Simulation summary

DFT (PBE) predicts that CSi4 [R-3m, No. 166] has a formation energy of 0.29 eV per atom.
DFT (PBEsol) gives GaGe2BiSe5 [P3m1] (remark: doubtful: it includes the strain energy of another functional's geometry) a formation energy of -0.33 eV per atom.
WC gives HfZr3O8 [P2] (remark: doubtful: it includes the strain energy of another functional's geometry) a formation energy of -3.50 eV per atom.
SCAN predicts that O3-sodium cobalt oxide [R-3m, No. 166] has a calculated band gap of 2.26 eV.
revTPSS predicts that WIrO4 [Cmmm] (-0.8% uniaxial strain along [010]) has a density of states within about 0.2 eV of the Fermi level of 0.263 states/eV per atom.
PW91+SOC predicts that a freestanding sheet of iron(II) selenide (biaxial in-plane strain ε = -1.5%) (remark: doubtful) has a work function of 4.37 eV.
PW91 predicts that lutetium scandate [R3m, No. 160] (uniaxially strained by +3% along [0001]) has a calculated smallest direct gap of 3.312 eV.
DFT (PBE) predicts that ZrVN2 [P-6m2, No. 187] (remark: without LO-TO splitting) has a highest zone-center phonon frequency of 644 cm⁻¹.
DFT (PBEsol) predicts that InGaO3 [R-3, No. 148] (uniaxially strained by +1.6% along [0001]) has a mean transverse strain of -0.383 %.
revPBE+D3(BJ) predicts that tin(IV) nitride [I-43d, No. 220] has a volume of 14.4 Å³ per atom.
rSCAN predicts that PtPdSi2 [Pmc21, No. 26] (remark: doubtful: it includes the strain energy of another functional's geometry) has a formation energy of -0.57 eV per atom.
HSE06 hybrid DFT gives a sheet of WMoSe4 a calculated band gap of 2.09 eV.
PET-OMAD-S (machine-learned potential) gives TlBiCl4 [Cmmm] a formation energy of -0.99 eV per atom.
GW (G₀W₀@PBE) predicts that InGa2BN4 [P3m1, No. 156] has a calculated smallest direct gap of 1.655 eV.
DFT (PBE) predicts that Mg5ZnO6 [C2/m, No. 12] (ε_biax = -3% in the (001) plane) has a calculated band gap of 3.67 eV.
r2SCAN meta-GGA gives ordered Na2Mo0.5W0.5O4 [F-43m, No. 216] (uniaxially strained by +1.2% along [110]) (remark: doubtful) a mean electron effective mass of 7.96 electron masses.